hexagonal B₄CrMg [P6/mmm, no. 191] was studied in r²SCAN, where its bulk modulus equals 175 GPa.